ordered Hf₀.₅Ti₀.₅Sn (P4/mmm, No. 123), on the lattice of HfTiAl2 | PBEsol+SOC | electronic DOS in a window of about ±0.2 eV centered on the Fermi energy 0.492 states/eV per atom | Fermi-surface average of vF 5.093 10⁵ m/s